| Formula | Space group | Case | Theory | Remark | Result |
|---|---|---|---|---|---|
| zinc-blende Ge0.5Si0.5 | - | Ru replacing Si (Ru(Si)) | DFT (r2SCAN) | - | shortest Ru–Ge bond length, q = 0 2.38 angstrom; Ru off-site displacement, q = 0 0.07 angstrom; shortest Ru–Ge bond length, q = -1 2.36 angstrom; Ru off-site displacement, q = -1 0.10 angstrom |
| alpha-GeSe | Pnma | Ru replacing Ge (Ru(Ge)) | r2SCAN+rVV10 | this charge state isn't settled | shortest Ru–Ge bond length, q = -2 2.40 angstrom; Ru off-site displacement, q = -2 1.01 angstrom |
| α-Ge | - | Ru interstitial (Ru(i)) | hybrid DFT (HSE06) | - | shortest Ru–Ge bond length, q = +1 2.32 angstrom; shortest Ru–Ge bond length, q = 0 2.36 angstrom; shortest Ru–Ge bond length, q = -1 2.42 angstrom |